{"compound": "Al incorporated in place of trivalent C (bonded to three Si) near the interface between SiO2 and basal-plane 4H-SiC", "system": "at a depth of 0.9 Å in 4H-SiC, measured from interface 2 between its C face (000-1) and SiO2", "method": "TASK", "remark": "one site in one model; one charge is only metastable; includes a wider rearrangement of the stack; its depth differs with its charge; the same calculation in HSE06 missed its lab check", "transition level above valence band of 4H-SiC (+4/+3) [eV]": -0.04}